{"formula": "Na₃NbSe₄", "sg": "I4̄3m", "xc": "HSE06", "atomic volume [Å³/atom]": 26.1}